hexagonal Mn₃Sn, Li on the Sn site, 1 in every 6 substituted by DFT (r2SCAN) (remark: doubtful: the cell may not be fully relaxed) → DOS within ~0.4 eV of EF 0.759 states/eV per atom, DOS spin polarization near EF -48.09 %, total magnetic moment per cell 65.92 μ_B, largest local spin magnetic moment μ_spin 3.806 μ_B
WRuCu₂Al₆ in C2, Fe on the Cu site (14-fold site), 1 in every 6 substituted by SevenNet-0 (machine-learned potential) → substitutional energy -0.03 eV
U₂PtC₂ in I4/mmm by hybrid DFT (HSE06) → DOS within ~0.4 eV of EF 0.486 states/eV per atom, DOS spin polarization near EF 49.53 %, largest local spin magnetic moment μ_spin 1.386 μ_B
Sr₄IrO₆ in R3̄c, Te on the Ir site, 1 in every 4 substituted by r2SCAN+rVV10 → total magnetic moment per cell 1 μ_B, largest local spin magnetic moment μ_spin 0.306 μ_B
Mg₂MnI₆ in P3̄1m, 2D sheet, 2 layers thick by rVV10 → cleavage energy Ecl 0.28 J/m^2
Pt₁₃Ag₃ in P6̄m2, Au on the Pt site (next to 2 Ag and 10 Pt), 1 in every 26 substituted by hybrid DFT (HSE06) → DOS within ~0.4 eV of EF 0.700 states/eV per atom
Cs₃Bi₃S₃TeSe₂ in Cm by DFT (r2SCAN) (remark: doubtful) → hole effective mass (harmonic mean over directions) 0.768 m_e
Mg₃SSe₂ (010) surface in Cc, 12.4 Å slab by DFT-PBEsol → surface energy γ 0.56 J/m^2